{"formula": "In_Si defect 0.7 Å beneath the Si/Ti-terminated (210) surface of TiSi", "case": "unit-cell axes b < c < a, In not retained on the lattice site", "xc": "rev-vdW-DF2", "signed vertical distance of In above the clean slab's top atoms [Å]": 0.24, "off-center displacement of In [Å]": 0.91, "In–Si NN distance [Å]": 2.53, "In–Ti NN distance [Å]": 2.66, "net charge on indium (Bader partitioning) [e]": -0.53, "maximum host-atom displacement [Å]": 0.15}